DFT results

B in a substitutional position at the Σ5 (210)[001] symmetric tilt grain boundary of diamond-type Si (substituting on the most open Si site, charge 0, one solute atom per 0.99 nm²) was studied in r2SCAN (remark: not checked against measurements; a carrier is delocalized, so it depends on the cell's size), where its segregation energy from a substitutional site in bulk Si (negative if bound) equals 0.18 eV.